Computed values

* monoclinic MgAl₄O₇ (C2/c, no. 15), neutral aluminum vacancy (site 1 of 2), 48-atom supercell: revPBE0 theoretical largest Eg near the Fermi energy 3.267 eV, theoretical occupied-unoccupied gap 3.010 eV, M_tot per cell 3 μB, maximum atom-resolved spin moment 0.809 μB
* AgIn5, (010) film, about 13 Å thick: DFT (PBEsol) (remark: doubtful) near-Fermi-level density of states (DOS, window half-width ≈ 0.2 eV) 0.398 states/eV per atom